Simulation summary

| formula | symmetry | method | result |
|---|---|---|---|
| K2Na3InO4 | Pnnm | r2SCAN meta-GGA | distance to the next valence band 0.00 eV |
| BaFeP2O7 | P2_1/c | r2SCAN+U | shear modulus 35.4 GPa; Young's modulus 89.9 GPa; Poisson ratio 0.27; density 4.03 g/cm³; hydrostatic bulk modulus 63.0 GPa; universal anisotropy index 0.52 |
| Ni2Pt | P-1 | r2SCAN meta-GGA | states at Fermi level with spin-orbit coupling 1.18 per eV per atom; cohesive energy with spin-orbit coupling 4.83 eV/atom |
| Sc8P3NSe4 | R-3m | r2SCAN meta-GGA | mean Bader charge (Sc) 1.67 e; mean Bader charge (P) -1.92 e; mean Bader charge (N) -2.02 e; mean Bader charge (Se) -1.40 e |